Simulation summary

Crystal; Case; Functional; Remark; Result
an extra Hf atom in amorphous Ti47N33O20; relaxed from the largest voids, mean over sites; r²SCAN; "this method missed its lab check; a learned potential made the glass; single hops understate the barrier to diffusion"; "barrier of the easiest single hop 1.69 eV; solution energy at the easiest hop's saddle (against bulk Hf) 1.08 eV"
interstitially incorporated La in amorphous Zr41Si11N48; relaxed from the largest voids, mean over sites; r²SCAN; "this method missed its lab check; a learned potential made the glass; other atoms move most in some hops; single hops understate the barrier to diffusion"; barrier of the easiest single hop 2.24 eV